Task: estimate the r2SCAN+rVV10 result for Ga2S3 (space group R-3m).
Answer: electrons per atom (filled shells, Ga 4s) 1.0, band centre from the valence band top (filled shells, Ga 4s) -6.89 eV, electrons per atom (filled shells, Ga 4p) 1.7, electrons per atom (filled shells, S 3p) 4.5 and band centre from the valence band top (filled shells, S 3p) -2.42 eV